{"formula": "monoclinic SnSiGe", "sg": "Cm", "case": "(100) in-plane biaxial strain of +0.8%", "xc": "DFT-PBE", "strain energy Es [meV atom⁻¹]": 1.330, "average in-plane stress (σxx + σyy)/2 (tensile > 0) [GPa]": 1.001}
{"formula": "orthorhombic W-Mo compound WMo", "sg": "Cmmm", "case": "+4.5% [100]/[001] shear strain", "xc": "EAM (force field)", "strain energy Es [meV atom⁻¹]": 13.41, "shear stress τ [GPa]": 6.054}
{"formula": "body-centered tetragonal indium metal", "case": "(001) in-plane biaxial strain of +2.4%", "xc": "PET-MAD-S 1.6 (machine-learned potential)", "strain energy Es [meV atom⁻¹]": 2.438, "average in-plane stress (σxx + σyy)/2 (tensile > 0) [GPa]": 0.584}
{"formula": "tetragonal CuO (copper(II) oxide)", "sg": "P4_2/mmc", "case": "(001) in-plane biaxial strain of -1.2%", "xc": "SevenNet-l3i5 (machine-learned potential)", "strain energy Es [meV atom⁻¹]": 1.785, "average in-plane stress (σxx + σyy)/2 (tensile > 0) [GPa]": -2.154}
{"formula": "orthorhombic IrPdSi2 (iridium palladium silicide)", "sg": "Pmn2_1", "case": "biaxially strained by +3% in the (001) plane, cell otherwise fixed", "xc": "PET-MAD-S 1.6 (machine-learned potential)", "strain energy Es [meV atom⁻¹]": 30.75, "average in-plane stress (σxx + σyy)/2 (tensile > 0) [GPa]": 10.60}
{"formula": "In5P4As", "sg": "I-4m2", "case": "+1.5% biaxial strain in the (001) plane", "xc": "DFT-PBE", "strain energy Es [meV atom⁻¹]": 2.949, "average in-plane stress (σxx + σyy)/2 (tensile > 0) [GPa]": 1.159}
{"formula": "orthorhombic YSc2InN4 (yttrium scandium indium nitride)", "sg": "Pmm2", "case": "biaxially strained by +2.4% in the (001) plane, cell otherwise fixed", "xc": "DFT-PBE", "strain energy Es [meV atom⁻¹]": 17.84, "average in-plane stress (σxx + σyy)/2 (tensile > 0) [GPa]": 9.409}
{"formula": "trigonal CaCdZnS3 (calcium cadmium zinc sulfide)", "sg": "P3m1", "case": "(0001) in-plane biaxial strain of +1%", "xc": "vdW-DF-C09", "strain energy Es [meV atom⁻¹]": 1.264, "average in-plane stress (σxx + σyy)/2 (tensile > 0) [GPa]": 0.840}
{"formula": "monoclinic TiSi3O8", "sg": "C2/m", "case": "biaxially strained by +2.25% in the (010) plane, cell otherwise fixed", "xc": "rigid-ion Morse (force field)", "strain energy Es [meV atom⁻¹]": 14.52, "average in-plane stress (σxx + σyy)/2 (tensile > 0) [GPa]": 10.76}
{"formula": "La2CdSnO6", "sg": "P21/c", "case": "+1.2% shear strain between [100] and [010]", "xc": "PET-MAD-S 1.6 (machine-learned potential)", "strain energy Es [meV atom⁻¹]": 0.357, "shear stress τ [GPa]": 0.663}
{"formula": "tetragonal CdZnO2 (cadmium zinc oxide)", "sg": "P-4m2", "case": "(001) in-plane biaxial strain of +1.2%", "xc": "DFT-PBEsol", "strain energy Es [meV atom⁻¹]": 0.765, "average in-plane stress (σxx + σyy)/2 (tensile > 0) [GPa]": 0.759}
{"formula": "trigonal ZnSiN2 (zinc silicon nitride)", "sg": "P3m1", "case": "uniaxially strained by +0.8% along [1-100]", "xc": "PET-OMAD-S (machine-learned potential)", "strain energy Es [meV atom⁻¹]": 0.499, "uniaxial stress σ (positive in tension) [GPa]": 2.048}
{"formula": "ferroelectric lithium metatantalate", "sg": "R3c", "case": "uniaxially strained by -1% along [11-20]", "xc": "DFT-PBEsol", "strain energy Es [meV atom⁻¹]": 0.787, "uniaxial stress σ (positive in tension) [GPa]": -2.026}
{"formula": "neighborite (sodium magnesium trifluoride)", "case": "uniaxially strained by +3% along [100]", "xc": "PBE+D3", "strain energy Es [meV atom⁻¹]": 3.607, "uniaxial stress σ (positive in tension) [GPa]": 3.276}
{"formula": "cubic TlCl (thallous chloride)", "sg": "Fm-3m", "case": "uniaxially strained by +1.5% along [001]", "xc": "PET-OMAD-S (machine-learned potential)", "strain energy Es [meV atom⁻¹]": 0.982, "uniaxial stress σ (positive in tension) [GPa]": 0.637}
{"formula": "Pt3NiGe2Si2", "sg": "Pm", "case": "+2.4% biaxial strain in the (001) plane, other dimensions held", "xc": "PET-OMat-S (machine-learned potential)", "strain energy Es [meV atom⁻¹]": 17.46, "average in-plane stress (σxx + σyy)/2 (tensile > 0) [GPa]": 7.116}
{"formula": "orthorhombic HfTiO4 (hafnium titanate)", "sg": "Pmmm", "case": "+2.25% [100]/[001] shear strain", "xc": "PET-OMat-S (machine-learned potential)", "strain energy Es [meV atom⁻¹]": 1.856, "shear stress τ [GPa]": 2.265}
{"formula": "trigonal In2Ga5AlP8 (indium gallium aluminum phosphide)", "sg": "P3m1", "case": "uniaxially strained by +3% along [1-100]", "xc": "DFT-PBEsol", "strain energy Es [meV atom⁻¹]": 6.872, "uniaxial stress σ (positive in tension) [GPa]": 3.502}
{"formula": "rhombohedral Cs2SnBr3I3", "sg": "R3m", "case": "biaxially strained by +2% in the (11-20) plane, cell otherwise fixed", "xc": "PET-MAD-S 1.6 (machine-learned potential)", "strain energy Es [meV atom⁻¹]": 1.966, "average in-plane stress (σxx + σyy)/2 (tensile > 0) [GPa]": 0.421}
{"formula": "monoclinic Sc4In3N7 (scandium indium nitride)", "sg": "C2/m", "case": "uniaxially strained by +2% along [010]", "xc": "DFT-r2SCAN", "strain energy Es [meV atom⁻¹]": 3.651, "uniaxial stress σ (positive in tension) [GPa]": 4.760}
{"formula": "AlSb", "sg": "F-43m", "case": "-1.5% biaxial strain in the (001) plane", "xc": "DFT-r2SCAN", "strain energy Es [meV atom⁻¹]": 3.791, "average in-plane stress (σxx + σyy)/2 (tensile > 0) [GPa]": -1.401}
{"formula": "monoclinic GeSi2N4", "sg": "Cc", "case": "uniaxially strained by -0.8% along [100]", "xc": "DFT-PBE", "strain energy Es [meV atom⁻¹]": 0.466, "uniaxial stress σ (positive in tension) [GPa]": -1.716}
{"formula": "orthorhombic ScNbH2 (scandium niobium hydride)", "sg": "Pmmm", "case": "uniaxially strained by +2.4% along [100]", "xc": "MACE-MPA-0 (machine-learned potential)", "strain energy Es [meV atom⁻¹]": 2.315, "uniaxial stress σ (positive in tension) [GPa]": 2.584}
{"formula": "MnP-type PtGe", "sg": "Pnma", "case": "+4.5% shear strain between [001] and [010]", "xc": "SevenNet-l3i5 (machine-learned potential)", "strain energy Es [meV atom⁻¹]": 2.641, "shear stress τ [GPa]": 1.098}
{"formula": "monoclinic Hf2Zr3O10 (hafnium zirconium oxide)", "sg": "C2/m", "case": "+3% [001]/[010] shear strain", "xc": "DFT-r2SCAN", "strain energy Es [meV atom⁻¹]": 2.241, "shear stress τ [GPa]": 2.208}
{"formula": "monoclinic In2GaAl3N6 (indium gallium aluminum nitride)", "sg": "Cm", "case": "(001) in-plane biaxial strain of -2.25%", "xc": "PET-OMat-S (machine-learned potential)", "strain energy Es [meV atom⁻¹]": 12.54, "average in-plane stress (σxx + σyy)/2 (tensile > 0) [GPa]": -7.309}
{"formula": "t-zirconium oxide", "case": "uniaxially strained by +1.2% along [001]", "xc": "DFT-PBEsol", "strain energy Es [meV atom⁻¹]": 1.239, "uniaxial stress σ (positive in tension) [GPa]": 3.377}
{"formula": "rhombohedral GaScAl2O6 (gallium scandium aluminum oxide)", "sg": "R3", "case": "(0001) in-plane biaxial strain of +1%", "xc": "PET-MAD-S 1.6 (machine-learned potential)", "strain energy Es [meV atom⁻¹]": 2.963, "average in-plane stress (σxx + σyy)/2 (tensile > 0) [GPa]": 4.940}
{"formula": "orthorhombic SnGe3O8", "sg": "Pmmm", "case": "(001) in-plane biaxial strain of +3%", "xc": "rigid-ion Morse (force field)", "strain energy Es [meV atom⁻¹]": 33.51, "average in-plane stress (σxx + σyy)/2 (tensile > 0) [GPa]": 16.80}
{"formula": "orthorhombic Y-Zr-Ni-Al compound YZr2Ni3Al3", "sg": "Imm2", "case": "(001) in-plane biaxial strain of +1.2%", "xc": "DFT-PBE", "remark": "doubtful", "strain energy Es [meV atom⁻¹]": 3.106}
{"formula": "rhombohedral Sc4AlN5 (scandium aluminum nitride)", "sg": "R-3m", "case": "(0001) in-plane biaxial strain of -2.4%", "xc": "PET-OMAD-S (machine-learned potential)", "strain energy Es [meV atom⁻¹]": 19.72, "average in-plane stress (σxx + σyy)/2 (tensile > 0) [GPa]": -12.87}
{"formula": "wurtzite gallium(III) phosphide", "sg": "P6_3mc", "case": "(10-10) in-plane biaxial strain of -0.8%", "xc": "SevenNet-0 (machine-learned potential)", "strain energy Es [meV atom⁻¹]": 1.016, "average in-plane stress (σxx + σyy)/2 (tensile > 0) [GPa]": -0.977}